First-principles data

LiGaC4N4 in P-43m by PET-OMAD-S+D3(BJ) (machine-learned potential) => formation enthalpy 0.18 eV/atom
SrPdNi4 in P-6m2 by DFT (r2SCAN) => formation enthalpy -0.06 eV/atom
Sc₃MoHf₃N₈ in R3̄m by DFT (PBEsol) => formation enthalpy -1.74 eV/atom
LaAuZn in Pnma by PET-OMAD-S (machine-learned potential) (remark: doubtful: it relaxed to a cell whose proportions differ from the given one's by over 8%) => formation enthalpy -0.67 eV/atom
CoRh2Se4 in C2/m by DFT (PBEsol) => formation enthalpy -0.36 eV/atom
Hf₅P₄ in I4/m by PET-OMAD-S (machine-learned potential) => formation enthalpy -1.01 eV/atom
CFN in P4/nmm by OFR2 (remark: doubtful: it includes the strain energy of another functional's geometry) => formation enthalpy 0.01 eV/atom
Ta₂Ir₅RuSi₄ in I4/mmm by MACE-MPA-0 (machine-learned potential) => formation enthalpy -0.60 eV/atom
KAl₆ in Pm3̄m by DFT (PBEsol) => formation enthalpy 0.40 eV/atom
Ge₃Pb₈C in P3m1 by r²SCAN+rVV10 (remark: doubtful: it includes the strain energy of another functional's geometry) => formation enthalpy 0.52 eV/atom
Fe2Rh5Pt in I4/mmm by DFT (PBEsol) => formation enthalpy -0.07 eV/atom
Rb2NbSeCl5 in I4mm by LAK (remark: doubtful: it includes the strain energy of another functional's geometry) => formation enthalpy -1.82 eV/atom